First-principles data

a bilayer of HfSSe (S-Hf-Se from the bottom) on HfSe2 sliding from AbC AcB to AbC BaC stacking (sites lettered from the bottom, anions in capitals, strained to a common lattice) was studied in optB86b-vdW (remark: not checked against measurements; sensitive to the choice of valence shells), where its interlayer binding energy (in AbC BaC stacking) equals 20.78 meV/Å², its sliding barrier (out of AbC BaC stacking) equals 12.86 meV per unit cell, its sliding barrier per area (out of AbC BaC stacking) equals 1.086 meV/Å², its sliding barrier (out of AbC AcB stacking) equals 11.60 meV per unit cell and its peak interlayer shear stress (out of AbC BaC stacking) equals 249 MPa.
a 5-layer stack of MoS2 in AbA CaC AcA BaB AbA stacking (sites lettered from the bottom, anions in capitals) was studied in rev-vdW-DF2 (remark: not checked against measurements; this method probably binds layers somewhat too strongly), where its interlayer binding energy (per interface) equals 22.71 meV/Å².
Within rev-vdW-DF2, a MoSe$_{2}$ bilayer capped with a WSe$_{2}$ monolayer and stacked AbA CaC AcA from bottom to top (stacking written from the bottom layer up, anion sites capitalized, lattice mismatch fully accommodated by strain) (remark: not checked against measurements; sensitive to the choice of valence shells) is found to have an interlayer binding energy (per interface) of 22.82 meV/Å².